| formula | case | method | result |
|---|---|---|---|
| SiH2I2 on the siloxane-terminated α-quartz SiO2(0001) surface | coverage 0.70 per nm², intact | r2SCAN+rVV10 | surface deformation energy 0.00 eV; adsorbate preparation energy 0.00 eV; E_int between the deformed adsorbate and surface -0.31 eV; nonlocal dispersion contribution to the adsorption energy -0.22 eV; change in zero-point energy upon adsorption 0.01 eV; highest harmonic ν̃ of the adsorbate 2280 cm⁻¹ |
| Ge(NMe2)4 adsorbed on hydroxylated α-Al2O3(0001), with 15.3 bridging OH per nm² | coverage 0.73 per nm², intact | r2SCAN+rVV10 | surface deformation energy 0.04 eV; adsorbate preparation energy 0.19 eV; E_int between the deformed adsorbate and surface -1.21 eV; nonlocal dispersion contribution to the adsorption energy -0.65 eV |
| H2 adsorption on Si(100)-2×1 with a single F on each atom of every dimer | coverage 0.85 per nm², intact | r2SCAN+rVV10 | surface deformation energy 0.00 eV; adsorbate preparation energy 0.00 eV; E_int between the deformed adsorbate and surface -0.08 eV; nonlocal dispersion contribution to the adsorption energy -0.05 eV; change in zero-point energy upon adsorption 0.05 eV; highest harmonic ν̃ of the adsorbate 4390 cm⁻¹ |
| HNMe2 adsorbed on hydroxylated monoclinic HfO2(-111), with 2.3 terminal OH, 2.3 bridging OH and 2.3 H2O per nm² | coverage 0.76 per nm², intact | r2SCAN+rVV10 | surface deformation energy 0.27 eV; adsorbate preparation energy 0.04 eV; E_int between the deformed adsorbate and surface -1.60 eV; nonlocal dispersion contribution to the adsorption energy -0.35 eV |